{"compound": "HgCd4S2Se3", "space_group": "No. 160", "method": "GGA-PBEsol", "bulk modulus K [GPa]": 55}
{"compound": "InAl3Sc2Te8", "space_group": "No. 12", "method": "PET-MAD-S 1.6 (machine-learned potential)", "bulk modulus K [GPa]": 47}
{"compound": "NiPt4Co3", "space_group": "No. 139", "method": "MACE-MPA-0 (machine-learned potential)", "bulk modulus K [GPa]": 233}
{"compound": "Ba4TeSeH4", "space_group": "Cmmm", "method": "HSE06 hybrid DFT", "bulk modulus K [GPa]": 34}